DFT results

LiScHfZrO6 (space group I-4) was studied in PBE (remark: doubtful), where its electron band mass equals 3.03 mₑ.